Q: What does ωB97X-D3(BJ) give for gas-phase protolytic ligand exchange between HfI4 and CH3CH(CH3)OH forming Hf(CH3CH(CH3)O)I3 and HI?
A: The r(Hf–O) for the bond formed in the first product is 1.86 Å, the MBO of the newly formed Hf–O bond in product 1 is 1.24, the partial atomic charge (Hirshfeld) on Hf in product 1 is 0.51 e, the newly formed H–I bond distance in product 2 is 1.61 Å and the MBO of the newly formed H–I bond in product 2 is 0.99.

Q: What does B3LYP-D4/C-PCM give for the second transition state in the aqueous cleavage of the Hf-O bond of Hf(OSiH3)2(OH)-OSiH3 (a cluster model of a silicate of Hf) by H3PO4 (3 further explicit waters, etchant at 1 mol/L, a path on which the metal first binds the new group; at this point: 2 H transfers)?
A: The d(Hf–O) for the bond to the leaving group is 2.148 Å and the abs(ν_imag) is 640 cm⁻¹.

Task: estimate the B3LYP-D4/C-PCM result for the intermediate in the aqueous cleavage of the Hf-O bond of Hf(OH)3-OTi(OH)3 (a cluster model of doped or mixed HfO2) by F⁻ (3 further explicit waters, etchant at 1 mol/L, a path on which the metal first binds the new group; at this point: with the bond whole and a new group other than water on the metal).
Answer: d(Hf–O) for the bond to the leaving group 2.089 Å, internuclear separation R(Hf–F) of the new bond 2.024 Å and angle between the newly formed bond and the leaving-group bond 174 degrees

Q: What does B3LYP-D4/C-PCM give for the second intermediate in the aqueous cleavage of the Hf-O bond of the HfO2 model cluster Hf(OH)F2-OHf(OH)3 by H2O2 with no O-O bond scission (3 further explicit waters, etchant at 1 mol/L, a path on which the metal first binds the new group; at this point: with the bond whole and a new group other than water on the metal)?
A: The d(Hf–O) for the bond to the leaving group is 2.177 Å.